DFT results

RbMoO2 (space group R-3m)
functional: r2SCAN+U
theoretical density: 5.99 g/cm^3
decomposition energy (negative if stable): 79 meV per atom

rhombohedral AlBNP (space group R3m)
functional: HSE06
calculated band-gap energy: 1.56 eV

monoclinic hafnium zirconium tin oxide HfZrSnO6 (space group P2_1/c)
functional: r2SCAN+rVV10
theoretical density: 7.68 g/cm^3
decomposition energy (negative if stable): 57 meV per atom
E_coh: 6.84 eV/atom

monoclinic gadolinium molybdenum oxide GdMo5O8 (space group P2_1/c)
functional: r2SCAN+U
formation energy from the elements: -1.99 eV/atom

GdNbSiN4 (space group Cc)
functional: r²SCAN
cell volume per atom: 14.7 Å³ per atom

tetragonal BeO7Si2Sr2 (space group P-42_1m)
functional: the RPA on formation and cohesion (on r2SCAN's orbitals)
RPA formation energy: -3.27 eV/atom
atomisation energy per atom within the random phase approximation (RPA): 5.97 eV/atom

monoclinic manganese tin oxide MnSnO4 (space group P2_1/c)
functional: r2SCAN+U
calculated band-gap energy: 1.42 eV

tetragonal gallium chromium molybdenum telluride GaCrMoTe4 (space group P4/nmm)
functional: r2SCAN+rVV10
cell volume per atom: 28.4 Å³ per atom

monoclinic CmPS3 (space group P2_1/m)
functional: r²SCAN
formation energy from the elements: -1.23 eV/atom

monoclinic copper tungsten oxide Cu3WO5 (space group Pc)
functional: r2SCAN+U
magnetic moment per atom: 0.00 μB/atom

cubic Cl6Cs2GeSn (space group Fm-3m)
functional: HSEsol
cell volume per atom: 30.9 Å³ per atom

YBiO (space group I4/mmm)
functional: r2SCAN+rVV10
formation energy from the elements: -2.44 eV/atom

orthorhombic magnesium ruthenium oxide Mg3RuO5 (space group Pmmm)
functional: r²SCAN
formation energy from the elements: -2.13 eV/atom

orthorhombic C8Ta2Tc7WZr6 (space group Pmm2)
functional: r²SCAN
theoretical density: 9.79 g/cm^3
decomposition energy (negative if stable): 41 meV per atom
E_coh: 7.38 eV/atom
DOS(E_F): 0.26 per eV per atom

tetragonal intermetallic Mn2FeGa (space group I4/mmm)
functional: r²SCAN
K_0: 98 GPa

monoclinic Al2MgO6Si (space group C2/m)
functional: r²SCAN
theoretical density: 3.63 g/cm^3
decomposition energy (negative if stable): 89 meV per atom
E_coh: 6.16 eV/atom